Relaxed structures from a DFT study of S at the (20-21)[1-210] symmetric tilt grain boundary in hcp Ru

They can include metastable forms and reference structures, such as a clean host or a free molecule. Learned potentials proposed many of the starting structures, and made any amorphous part.

A periodic cell (Ru132S), relaxed in r2SCAN with the first 18 atoms held:
133
Lattice="8.1123 0 0 -4.0562 8.8405 0 0 0 25.0707" pbc="T T T"
Ru 1.352 1.648 0
Ru 4.056 1.648 0
Ru 6.76 1.648 0
Ru -1.352 8.221 0
Ru 1.352 8.221 0
Ru 4.056 8.221 0
Ru -1.352 4.112 1.175
Ru 1.352 4.112 1.175
Ru 4.056 4.112 1.175
Ru -2.704 6.351 1.331
Ru 0 6.351 1.331
Ru 2.704 6.351 1.331
Ru -2.704 6.351 23.74
Ru 0 6.351 23.74
Ru 2.704 6.351 23.74
Ru -1.352 4.112 23.895
Ru 1.352 4.112 23.895
Ru 4.056 4.112 23.895
Ru 1.348 0.003 2.194
Ru 4.053 0.002 2.195
Ru 6.759 0.003 2.194
Ru 0 2.246 2.353
Ru 2.703 2.245 2.353
Ru 5.409 2.244 2.353
Ru -0.001 4.712 3.375
Ru 2.703 4.712 3.373
Ru 5.406 4.711 3.373
Ru -1.354 6.992 3.505
Ru 1.352 6.992 3.505
Ru 4.055 6.994 3.501
Ru -0.003 0.611 4.459
Ru 2.702 0.613 4.457
Ru 5.405 0.613 4.457
Ru 1.351 2.861 4.639
Ru 4.056 2.862 4.63
Ru 6.76 2.862 4.639
Ru -1.356 5.349 5.594
Ru 1.348 5.349 5.594
Ru 4.052 5.351 5.587
Ru -2.705 7.61 5.779
Ru 0.001 7.607 5.774
Ru 2.706 7.61 5.779
Ru 1.345 1.231 6.701
Ru 4.052 1.228 6.683
Ru 6.759 1.231 6.701
Ru 0.001 3.487 6.888
Ru 2.707 3.49 6.877
Ru 5.406 3.491 6.877
Ru -2.712 5.974 7.84
Ru -0.003 5.974 7.837
Ru 2.705 5.974 7.839
Ru -1.351 8.222 8.006
Ru 1.35 8.223 8.005
Ru 4.056 8.226 8.027
Ru 2.72 1.838 8.939
Ru 5.386 1.838 8.94
Ru -0.003 1.837 8.965
Ru -1.37 4.134 9.109
Ru 1.365 4.134 9.109
Ru 4.054 4.125 9.117
Ru -1.396 6.619 10.098
Ru 1.39 6.62 10.097
Ru 4.053 6.594 10.149
Ru -2.7 8.818 10.288
Ru -0.001 8.818 10.302
Ru 2.7 8.817 10.289
Ru 1.459 2.406 11.126
Ru 6.642 2.406 11.126
Ru 4.05 2.475 11.182
Ru -0.002 4.87 11.213
Ru 2.722 4.744 11.341
Ru 5.386 4.745 11.342
Ru -0.003 0.559 12.536
Ru 2.736 0.559 12.536
Ru 5.371 0.558 12.536
S -0.005 3.155 12.535
Ru -0.006 7.149 12.535
Ru -2.707 7.175 12.534
Ru 2.697 7.176 12.535
Ru 2.724 4.745 13.73
Ru 5.387 4.745 13.73
Ru 1.46 2.406 13.945
Ru 6.643 2.406 13.944
Ru 4.052 2.475 13.888
Ru -0.002 4.869 13.86
Ru -2.702 8.818 14.783
Ru -0.001 8.818 14.769
Ru 2.699 8.817 14.782
Ru 4.054 6.594 14.922
Ru -1.395 6.619 14.973
Ru 1.391 6.62 14.973
Ru -1.369 4.133 15.963
Ru 1.366 4.133 15.962
Ru 4.055 4.124 15.955
Ru -0.002 1.836 16.105
Ru 2.721 1.837 16.131
Ru 5.388 1.837 16.131
Ru 4.055 8.227 17.044
Ru -1.351 8.223 17.066
Ru 1.35 8.222 17.066
Ru -2.712 5.974 17.231
Ru -0.003 5.974 17.233
Ru 2.706 5.974 17.23
Ru 0 3.487 18.183
Ru 2.707 3.491 18.194
Ru 5.405 3.49 18.194
Ru 1.346 1.23 18.37
Ru 4.053 1.226 18.387
Ru 6.76 1.231 18.37
Ru -2.706 7.61 19.293
Ru 0.001 7.607 19.298
Ru 2.705 7.61 19.293
Ru -1.355 5.349 19.476
Ru 1.349 5.349 19.476
Ru 4.053 5.351 19.484
Ru 1.351 2.862 20.432
Ru 4.056 2.861 20.441
Ru 6.76 2.861 20.432
Ru -0.002 0.612 20.612
Ru 2.703 0.613 20.613
Ru 5.406 0.613 20.613
Ru -1.354 6.993 21.567
Ru 1.352 6.993 21.567
Ru 4.055 6.995 21.57
Ru -0.001 4.713 21.695
Ru 2.704 4.713 21.698
Ru 5.407 4.712 21.697
Ru -0.001 2.245 22.717
Ru 2.702 2.245 22.717
Ru 5.408 2.244 22.718
Ru 1.348 0.003 22.877
Ru 4.053 0.002 22.875
Ru 6.759 0.002 22.877

A slab (Ru132S), relaxed in r2SCAN with the first 18 atoms held:
133
Lattice="8.1123 0 0 -4.0562 8.8405 0 0 0 36.81" pbc="T T F"
Ru -2.703 6.355 17.641
Ru 0.001 6.355 17.641
Ru 2.705 6.355 17.641
Ru -1.351 4.115 17.792
Ru 1.353 4.115 17.792
Ru 4.057 4.115 17.792
Ru 1.353 1.653 18.969
Ru 4.057 1.653 18.969
Ru 6.761 1.653 18.969
Ru -1.351 8.226 18.97
Ru 1.353 8.226 18.97
Ru 4.057 8.226 18.97
Ru -1.351 4.113 20.148
Ru 1.353 4.113 20.148
Ru 4.057 4.113 20.148
Ru -2.703 6.352 20.296
Ru 0.001 6.352 20.296
Ru 2.705 6.352 20.296
S 4.058 5.603 5.745
Ru 0.001 0.648 6.516
Ru 2.704 0.605 6.501
Ru 5.41 0.604 6.501
Ru -2.627 7.239 6.644
Ru 2.627 7.237 6.644
Ru -0.001 7.24 6.698
Ru 2.706 4.7 7.53
Ru 5.409 4.702 7.53
Ru 0.003 4.712 7.577
Ru 1.36 2.502 7.731
Ru 4.057 2.46 7.737
Ru 6.755 2.502 7.731
Ru -2.704 8.839 8.645
Ru 0.001 8.831 8.649
Ru 2.706 8.838 8.644
Ru -1.362 6.587 8.831
Ru 1.361 6.587 8.831
Ru 4.056 6.597 8.834
Ru 4.057 4.139 9.748
Ru -1.342 4.139 9.782
Ru 1.344 4.14 9.782
Ru 2.701 1.865 9.949
Ru 5.412 1.865 9.949
Ru 0.001 1.878 9.956
Ru -1.351 8.229 10.924
Ru 1.353 8.228 10.924
Ru 4.057 8.231 10.917
Ru -2.706 5.961 11.098
Ru 0.001 5.972 11.105
Ru 2.706 5.962 11.098
Ru 0.001 3.498 12.047
Ru 2.71 3.494 12.047
Ru 5.404 3.494 12.047
Ru 1.349 1.236 12.23
Ru 4.055 1.236 12.23
Ru 6.761 1.236 12.229
Ru -2.704 7.615 13.175
Ru 0.001 7.615 13.173
Ru 2.706 7.615 13.175
Ru -1.356 5.355 13.358
Ru 1.352 5.354 13.357
Ru 4.055 5.357 13.356
Ru 1.352 2.868 14.3
Ru 4.057 2.869 14.298
Ru 6.762 2.868 14.3
Ru 0 0.617 14.488
Ru 2.704 0.618 14.486
Ru 5.408 0.617 14.486
Ru -1.352 6.998 15.449
Ru 1.352 6.999 15.449
Ru 4.056 6.999 15.45
Ru 0.001 4.716 15.583
Ru 2.704 4.716 15.582
Ru 5.409 4.716 15.582
Ru 0 2.252 16.597
Ru 2.705 2.251 16.598
Ru 5.408 2.251 16.598
Ru 1.351 0.008 16.763
Ru 4.055 0.008 16.763
Ru 6.759 0.008 16.763
Ru 1.351 0.004 21.171
Ru 4.055 0.004 21.171
Ru 6.759 0.005 21.171
Ru 0 2.249 21.343
Ru 2.704 2.249 21.343
Ru 5.408 2.249 21.342
Ru 0.001 4.718 22.356
Ru 2.705 4.718 22.356
Ru 5.409 4.718 22.356
Ru -1.352 6.997 22.492
Ru 1.352 6.997 22.492
Ru 4.056 6.997 22.492
Ru -0.001 0.612 23.451
Ru 2.704 0.612 23.451
Ru 5.408 0.612 23.451
Ru 1.353 2.864 23.625
Ru 4.057 2.864 23.625
Ru 6.761 2.864 23.625
Ru -1.353 5.351 24.587
Ru 1.351 5.35 24.587
Ru 4.055 5.35 24.587
Ru -2.703 7.605 24.767
Ru 0.001 7.605 24.767
Ru 2.705 7.605 24.767
Ru 1.351 1.231 25.695
Ru 4.056 1.231 25.695
Ru 6.76 1.231 25.695
Ru 0 3.495 25.88
Ru 2.704 3.495 25.88
Ru 5.409 3.495 25.88
Ru -2.704 5.972 26.866
Ru 0 5.972 26.866
Ru 2.704 5.972 26.866
Ru -1.351 8.244 27.045
Ru 1.353 8.244 27.045
Ru 4.057 8.244 27.045
Ru -0.001 1.856 27.967
Ru 2.703 1.856 27.967
Ru 5.407 1.856 27.967
Ru -1.352 4.096 28.168
Ru 1.352 4.096 28.168
Ru 4.056 4.096 28.168
Ru -1.348 6.604 29.09
Ru 1.356 6.604 29.09
Ru 4.06 6.604 29.09
Ru -2.702 8.826 29.238
Ru 0.003 8.825 29.238
Ru 2.707 8.826 29.238
Ru 1.35 2.49 30.113
Ru 4.054 2.49 30.113
Ru 6.759 2.49 30.113
Ru 0 4.704 30.304
Ru 2.705 4.704 30.304
Ru 5.409 4.704 30.304

A slab (Ru132S), relaxed in r2SCAN with the first 18 atoms held:
133
Lattice="8.1123 0 0 -4.0562 8.8405 0 0 0 36.81" pbc="T T F"
Ru -2.703 6.355 17.641
Ru 0.001 6.355 17.641
Ru 2.705 6.355 17.641
Ru -1.351 4.115 17.792
Ru 1.353 4.115 17.792
Ru 4.057 4.115 17.792
Ru 1.353 1.653 18.969
Ru 4.057 1.653 18.969
Ru 6.761 1.653 18.969
Ru -1.351 8.226 18.97
Ru 1.353 8.226 18.97
Ru 4.057 8.226 18.97
Ru -1.351 4.113 20.148
Ru 1.353 4.113 20.148
Ru 4.057 4.113 20.148
Ru -2.703 6.352 20.296
Ru 0.001 6.352 20.296
Ru 2.705 6.352 20.296
Ru 0.001 0.596 6.502
Ru 2.705 0.596 6.502
Ru 5.409 0.596 6.502
Ru -2.705 7.224 6.694
Ru -0.001 7.224 6.694
Ru 2.703 7.224 6.694
Ru 0.003 4.714 7.568
Ru 2.707 4.714 7.568
Ru 5.411 4.714 7.569
Ru 1.356 2.493 7.722
Ru 4.06 2.493 7.722
Ru 6.764 2.493 7.722
Ru -2.704 8.825 8.64
Ru 0.001 8.825 8.64
Ru 2.705 8.825 8.64
Ru -1.353 6.584 8.838
Ru 1.351 6.584 8.838
Ru 4.055 6.584 8.838
Ru -1.351 4.135 9.763
Ru 1.353 4.135 9.763
Ru 4.057 4.135 9.763
Ru 0.001 1.865 9.947
Ru 2.704 1.865 9.947
Ru 5.409 1.865 9.947
Ru -1.351 8.226 10.924
Ru 1.353 8.226 10.924
Ru 4.057 8.226 10.924
Ru -2.704 5.961 11.106
Ru 0.001 5.961 11.106
Ru 2.705 5.961 11.106
Ru 0.002 3.489 12.049
Ru 2.706 3.489 12.049
Ru 5.41 3.489 12.049
Ru 1.351 1.234 12.228
Ru 4.055 1.234 12.228
Ru 6.76 1.234 12.228
Ru -2.703 7.613 13.176
Ru 0.001 7.613 13.176
Ru 2.705 7.613 13.176
Ru -1.354 5.351 13.356
Ru 1.35 5.352 13.356
Ru 4.054 5.351 13.356
Ru 1.353 2.866 14.298
Ru 4.057 2.866 14.298
Ru 6.762 2.866 14.298
Ru 0 0.616 14.487
Ru 2.704 0.616 14.487
Ru 5.408 0.616 14.487
Ru -1.352 6.998 15.449
Ru 1.352 6.998 15.449
Ru 4.056 6.998 15.449
Ru 0.001 4.714 15.584
Ru 2.705 4.714 15.584
Ru 5.409 4.715 15.583
Ru 0 2.251 16.598
Ru 2.704 2.251 16.598
Ru 5.409 2.251 16.598
Ru 1.351 0.008 16.763
Ru 4.055 0.007 16.763
Ru 6.759 0.007 16.763
Ru 1.351 0.004 21.171
Ru 4.054 0.005 21.171
Ru 6.76 0.004 21.171
Ru 0.001 2.249 21.341
Ru 2.704 2.249 21.342
Ru 5.408 2.249 21.344
Ru 0.001 4.718 22.357
Ru 2.705 4.718 22.357
Ru 5.409 4.719 22.357
Ru -1.351 6.996 22.491
Ru 1.352 6.998 22.491
Ru 4.056 6.997 22.491
Ru -0.002 0.611 23.452
Ru 2.704 0.611 23.451
Ru 5.408 0.612 23.455
Ru 1.353 2.864 23.627
Ru 4.058 2.865 23.627
Ru 6.761 2.865 23.627
Ru -1.352 5.349 24.588
Ru 4.053 5.348 24.589
Ru 1.35 5.352 24.587
Ru -2.703 7.605 24.767
Ru 0.001 7.604 24.77
Ru 2.707 7.603 24.769
Ru 1.351 1.233 25.696
Ru 4.055 1.23 25.689
Ru 6.76 1.231 25.688
Ru 0.004 3.491 25.887
Ru 2.702 3.492 25.887
Ru 5.409 3.492 25.882
Ru -2.704 5.973 26.864
Ru 0 5.968 26.869
Ru 2.703 5.969 26.868
Ru -1.35 8.248 27.042
Ru 1.353 8.25 27.042
Ru 4.057 8.247 27.042
Ru -0.008 1.863 27.972
Ru 2.709 1.863 27.971
Ru 5.406 1.854 27.985
Ru -1.356 4.101 28.168
Ru 1.352 4.103 28.17
Ru 4.06 4.101 28.167
Ru -1.362 6.603 29.092
Ru 1.353 6.583 29.085
Ru 4.066 6.603 29.092
Ru -2.702 8.837 29.232
Ru -0.001 8.812 29.238
Ru 2.711 8.811 29.237
Ru 1.349 2.434 30.132
Ru 4.09 2.482 30.102
Ru 6.723 2.482 30.102
Ru 5.409 4.712 30.31
Ru -0.002 4.753 30.358
Ru 2.707 4.751 30.358
S 1.352 3.801 31.993

A slab (Ru132S), relaxed in r2SCAN with the first 18 atoms held:
133
Lattice="8.1123 0 0 -4.0562 8.8405 0 0 0 36.81" pbc="T T F"
Ru -2.703 6.355 17.641
Ru 0.001 6.355 17.641
Ru 2.705 6.355 17.641
Ru -1.351 4.115 17.792
Ru 1.353 4.115 17.792
Ru 4.057 4.115 17.792
Ru 1.353 1.653 18.969
Ru 4.057 1.653 18.969
Ru 6.761 1.653 18.969
Ru -1.351 8.226 18.97
Ru 1.353 8.226 18.97
Ru 4.057 8.226 18.97
Ru -1.351 4.113 20.148
Ru 1.353 4.113 20.148
Ru 4.057 4.113 20.148
Ru -2.703 6.352 20.296
Ru 0.001 6.352 20.296
Ru 2.705 6.352 20.296
Ru 0 0.604 6.503
Ru 2.704 0.604 6.504
Ru 5.408 0.604 6.504
Ru -2.707 7.232 6.695
Ru -0.003 7.232 6.695
Ru 2.701 7.231 6.695
Ru 0.001 4.722 7.569
Ru 2.706 4.722 7.569
Ru 5.41 4.722 7.569
Ru 1.355 2.501 7.723
Ru 4.059 2.5 7.723
Ru 6.763 2.501 7.723
Ru -2.705 8.833 8.641
Ru -0.001 8.832 8.641
Ru 2.704 8.833 8.641
Ru -1.354 6.592 8.839
Ru 1.35 6.592 8.839
Ru 4.054 6.592 8.839
Ru -1.352 4.142 9.764
Ru 1.352 4.142 9.764
Ru 4.056 4.142 9.764
Ru 0 1.872 9.947
Ru 2.704 1.872 9.947
Ru 5.408 1.872 9.947
Ru -1.352 8.233 10.925
Ru 1.352 8.233 10.925
Ru 4.056 8.233 10.925
Ru -2.705 5.968 11.106
Ru 0 5.967 11.107
Ru 2.704 5.967 11.107
Ru 0.001 3.495 12.049
Ru 2.705 3.495 12.049
Ru 5.409 3.495 12.049
Ru 1.351 1.24 12.229
Ru 4.055 1.24 12.229
Ru 6.759 1.24 12.229
Ru -2.704 7.618 13.177
Ru 0 7.618 13.177
Ru 2.705 7.618 13.177
Ru -1.355 5.356 13.357
Ru 1.35 5.356 13.357
Ru 4.054 5.357 13.357
Ru 1.353 2.87 14.298
Ru 4.057 2.87 14.298
Ru 6.761 2.87 14.298
Ru 0 0.62 14.488
Ru 2.704 0.62 14.488
Ru 5.408 0.62 14.488
Ru -1.353 7 15.449
Ru 1.352 7 15.449
Ru 4.056 7.001 15.45
Ru 0 4.717 15.584
Ru 2.705 4.717 15.584
Ru 5.408 4.717 15.584
Ru 0 2.253 16.598
Ru 2.704 2.252 16.598
Ru 5.408 2.252 16.598
Ru 1.351 0.009 16.763
Ru 4.055 0.009 16.763
Ru 6.759 0.009 16.763
Ru 1.349 0.004 21.17
Ru 4.055 0.005 21.175
Ru 6.761 0.004 21.17
Ru 0 2.249 21.34
Ru 2.703 2.249 21.342
Ru 5.409 2.249 21.342
Ru 0.001 4.717 22.356
Ru 2.704 4.717 22.356
Ru 5.41 4.717 22.355
Ru -1.352 6.996 22.491
Ru 1.353 6.996 22.491
Ru 4.057 6.996 22.492
Ru 0 0.612 23.45
Ru 2.705 0.611 23.45
Ru 5.407 0.61 23.45
Ru 1.354 2.864 23.628
Ru 4.058 2.865 23.623
Ru 6.762 2.864 23.628
Ru -1.351 5.349 24.588
Ru 1.349 5.349 24.588
Ru 4.055 5.352 24.588
Ru -2.702 7.607 24.768
Ru 0.002 7.603 24.77
Ru 2.706 7.607 24.767
Ru 1.35 1.234 25.7
Ru 4.056 1.232 25.686
Ru 6.761 1.234 25.699
Ru 0.002 3.493 25.898
Ru 2.702 3.495 25.874
Ru 5.412 3.494 25.874
Ru -2.701 5.971 26.863
Ru 0.001 5.971 26.877
Ru 2.703 5.971 26.863
Ru -1.353 8.244 27.044
Ru 1.356 8.244 27.045
Ru 4.058 8.252 27.044
Ru 2.717 1.855 27.947
Ru 5.394 1.855 27.947
Ru -0.001 1.868 27.98
Ru -1.363 4.093 28.179
Ru 1.364 4.093 28.18
Ru 4.057 4.096 28.161
Ru -1.348 6.595 29.086
Ru 1.353 6.594 29.086
Ru 4.059 6.612 29.089
Ru -2.698 8.836 29.233
Ru 0.003 8.832 29.231
Ru 2.704 8.836 29.232
Ru 4.056 2.501 30.095
Ru 1.376 2.457 30.172
Ru 6.732 2.457 30.172
Ru 0.001 4.724 30.313
Ru 2.746 4.743 30.302
Ru 5.368 4.745 30.303
S -0.001 3.094 31.929

A slab (Ru131S), relaxed in r2SCAN with the first 18 atoms held:
132
Lattice="8.1123 0 0 -4.0562 8.8405 0 0 0 36.81" pbc="T T F"
Ru -2.703 6.355 17.641
Ru 0.001 6.355 17.641
Ru 2.705 6.355 17.641
Ru -1.351 4.115 17.792
Ru 1.353 4.115 17.792
Ru 4.057 4.115 17.792
Ru 1.353 1.653 18.969
Ru 4.057 1.653 18.969
Ru 6.761 1.653 18.969
Ru -1.351 8.226 18.97
Ru 1.353 8.226 18.97
Ru 4.057 8.226 18.97
Ru -1.351 4.113 20.148
Ru 1.353 4.113 20.148
Ru 4.057 4.113 20.148
Ru -2.703 6.352 20.296
Ru 0.001 6.352 20.296
Ru 2.705 6.352 20.296
S 1.354 5.6 5.745
Ru 0.001 0.604 6.5
Ru 2.707 0.602 6.5
Ru 5.41 0.646 6.515
Ru -0.077 7.235 6.644
Ru 2.782 7.237 6.644
Ru -2.705 7.239 6.698
Ru 0.002 4.698 7.53
Ru 2.705 4.7 7.53
Ru 5.411 4.71 7.577
Ru 1.353 2.458 7.737
Ru 4.051 2.501 7.731
Ru 6.768 2.5 7.731
Ru -2.703 8.829 8.649
Ru 0.002 8.836 8.644
Ru 2.704 8.837 8.645
Ru -1.343 6.585 8.831
Ru 1.352 6.595 8.834
Ru 4.046 6.585 8.83
Ru 1.353 4.137 9.748
Ru -1.36 4.138 9.782
Ru 4.067 4.138 9.782
Ru -0.002 1.864 9.949
Ru 2.708 1.864 9.949
Ru 5.409 1.876 9.956
Ru -1.351 8.227 10.924
Ru 1.353 8.23 10.917
Ru 4.058 8.227 10.924
Ru -2.704 5.97 11.105
Ru 0.002 5.961 11.098
Ru 2.703 5.96 11.098
Ru 0.006 3.493 12.047
Ru 2.701 3.493 12.047
Ru 5.41 3.497 12.048
Ru 1.351 1.235 12.23
Ru 4.057 1.235 12.229
Ru 6.758 1.235 12.23
Ru -2.703 7.614 13.173
Ru 0.002 7.614 13.175
Ru 2.705 7.614 13.175
Ru -1.352 5.353 13.357
Ru 1.35 5.356 13.356
Ru 4.052 5.354 13.358
Ru 1.353 2.868 14.299
Ru 4.058 2.867 14.3
Ru 6.761 2.868 14.3
Ru 0 0.617 14.486
Ru 2.704 0.617 14.486
Ru 5.408 0.616 14.487
Ru -1.352 6.998 15.449
Ru 1.352 6.998 15.45
Ru 4.056 6.998 15.449
Ru 0 4.716 15.582
Ru 2.705 4.715 15.582
Ru 5.409 4.716 15.583
Ru 0.001 2.25 16.598
Ru 2.704 2.251 16.598
Ru 5.409 2.252 16.597
Ru 1.351 0.008 16.763
Ru 4.055 0.007 16.763
Ru 6.759 0.008 16.763
Ru 1.351 0.005 21.171
Ru 4.055 0.005 21.169
Ru 6.759 0.005 21.171
Ru 0 2.25 21.343
Ru 2.704 2.25 21.344
Ru 5.408 2.25 21.344
Ru 0.001 4.717 22.356
Ru 2.705 4.719 22.359
Ru 5.408 4.72 22.359
Ru -1.351 6.998 22.49
Ru 1.352 6.998 22.49
Ru 4.056 6.997 22.492
Ru 0 0.611 23.449
Ru 2.704 0.611 23.453
Ru 5.407 0.611 23.453
Ru 1.357 2.863 23.625
Ru 4.058 2.863 23.63
Ru 6.758 2.863 23.625
Ru 4.055 5.344 24.591
Ru -1.355 5.355 24.581
Ru 1.352 5.355 24.581
Ru -2.704 7.606 24.767
Ru 0.001 7.607 24.77
Ru 2.706 7.605 24.767
Ru 1.352 1.226 25.693
Ru 4.056 1.231 25.705
Ru 6.759 1.226 25.693
Ru 0 3.501 25.87
Ru 2.693 3.503 25.893
Ru 5.419 3.503 25.893
Ru -2.699 5.974 26.872
Ru -0.001 5.967 26.872
Ru 2.699 5.974 26.872
Ru 4.057 8.246 27.042
Ru -1.352 8.238 27.051
Ru 1.353 8.238 27.052
Ru -0.001 1.855 27.935
Ru 2.7 1.853 27.972
Ru 5.411 1.853 27.972
Ru -1.327 4.09 28.145
Ru 1.327 4.091 28.141
Ru 4.056 4.085 28.169
Ru -1.34 6.594 29.07
Ru 1.342 6.594 29.072
Ru 4.058 6.64 29.076
Ru 1.355 0.004 29.245
Ru 6.761 0.003 29.244
Ru 0.002 8.806 29.24
Ru 4.053 2.443 30.108
Ru 1.257 2.537 30.101
Ru 6.851 2.535 30.102
Ru 2.739 4.671 30.256
Ru 5.369 4.669 30.259

A slab (Ru132), relaxed in r2SCAN with the first 18 atoms held:
132
Lattice="8.1123 0 0 -4.0562 8.8405 0 0 0 36.81" pbc="T T F"
Ru -2.703 6.355 17.641
Ru 0.001 6.355 17.641
Ru 2.705 6.355 17.641
Ru -1.351 4.115 17.792
Ru 1.353 4.115 17.792
Ru 4.057 4.115 17.792
Ru 1.353 1.653 18.969
Ru 4.057 1.653 18.969
Ru 6.761 1.653 18.969
Ru -1.351 8.226 18.97
Ru 1.353 8.226 18.97
Ru 4.057 8.226 18.97
Ru -1.351 4.113 20.148
Ru 1.353 4.113 20.148
Ru 4.057 4.113 20.148
Ru -2.703 6.352 20.296
Ru 0.001 6.352 20.296
Ru 2.705 6.352 20.296
Ru 1.351 5.529 5.564
Ru -0.002 0.592 6.497
Ru 2.71 0.591 6.498
Ru 5.41 0.597 6.514
Ru -0.089 7.172 6.626
Ru 2.795 7.174 6.626
Ru -2.704 7.239 6.703
Ru -0.018 4.718 7.523
Ru 2.724 4.72 7.519
Ru 5.41 4.7 7.59
Ru 1.354 2.49 7.697
Ru 4.05 2.492 7.723
Ru 6.767 2.49 7.723
Ru 1.354 0.001 8.639
Ru 0.003 8.827 8.632
Ru 2.703 8.827 8.633
Ru -1.358 6.587 8.848
Ru 1.352 6.58 8.829
Ru 4.061 6.587 8.847
Ru -1.367 4.127 9.793
Ru 1.353 4.124 9.759
Ru 4.072 4.127 9.793
Ru -0.002 1.863 9.941
Ru 2.708 1.863 9.942
Ru 5.409 1.863 9.949
Ru -1.351 8.228 10.926
Ru 1.353 8.226 10.919
Ru 4.057 8.228 10.927
Ru -2.704 5.966 11.115
Ru 0.004 5.959 11.097
Ru 2.7 5.958 11.097
Ru 0.006 3.491 12.044
Ru 2.701 3.491 12.045
Ru 5.409 3.491 12.051
Ru 1.351 1.236 12.228
Ru 4.055 1.234 12.228
Ru 6.759 1.235 12.229
Ru -2.703 7.613 13.174
Ru 0.001 7.614 13.174
Ru 2.706 7.614 13.173
Ru -1.353 5.352 13.359
Ru 1.351 5.353 13.356
Ru 4.053 5.352 13.359
Ru 1.353 2.866 14.3
Ru 4.058 2.866 14.3
Ru 6.761 2.866 14.3
Ru -0.001 0.616 14.486
Ru 2.704 0.616 14.487
Ru 5.408 0.615 14.486
Ru -1.352 6.998 15.449
Ru 1.352 6.998 15.45
Ru 4.055 6.998 15.449
Ru 0.001 4.715 15.583
Ru 2.704 4.715 15.583
Ru 5.409 4.715 15.582
Ru 0.001 2.25 16.599
Ru 2.704 2.25 16.599
Ru 5.408 2.251 16.597
Ru 1.351 0.007 16.762
Ru 4.055 0.007 16.763
Ru 6.759 0.007 16.762
Ru 1.352 0.006 21.171
Ru 4.055 0.005 21.169
Ru 6.76 0.005 21.171
Ru 0 2.251 21.343
Ru 2.704 2.251 21.345
Ru 5.408 2.25 21.344
Ru 0.001 4.718 22.356
Ru 2.705 4.719 22.359
Ru 5.408 4.72 22.358
Ru -1.351 6.998 22.489
Ru 1.352 6.998 22.489
Ru 4.056 6.998 22.491
Ru -0.001 0.612 23.449
Ru 2.704 0.611 23.453
Ru 5.407 0.611 23.453
Ru 1.357 2.864 23.625
Ru 4.057 2.863 23.63
Ru 6.758 2.864 23.625
Ru 4.055 5.344 24.59
Ru -1.355 5.356 24.581
Ru 1.352 5.355 24.581
Ru -2.704 7.606 24.767
Ru 0.001 7.608 24.769
Ru 2.706 7.606 24.767
Ru 1.352 1.227 25.693
Ru 4.056 1.232 25.704
Ru 6.759 1.226 25.692
Ru 0 3.501 25.869
Ru 2.693 3.504 25.893
Ru 5.419 3.504 25.893
Ru -2.699 5.975 26.872
Ru -0.001 5.968 26.872
Ru 2.699 5.974 26.871
Ru 4.057 8.247 27.041
Ru -1.352 8.239 27.051
Ru 1.353 8.239 27.051
Ru -0.001 1.856 27.934
Ru 2.699 1.854 27.971
Ru 5.411 1.853 27.971
Ru -1.327 4.091 28.144
Ru 1.327 4.091 28.141
Ru 4.056 4.086 28.168
Ru -1.34 6.595 29.069
Ru 1.342 6.595 29.071
Ru 4.058 6.641 29.076
Ru 1.355 0.005 29.244
Ru 6.761 0.004 29.243
Ru 0.002 8.806 29.239
Ru 4.053 2.443 30.107
Ru 1.257 2.538 30.101
Ru 6.851 2.535 30.101
Ru 2.74 4.672 30.255
Ru 5.369 4.67 30.258
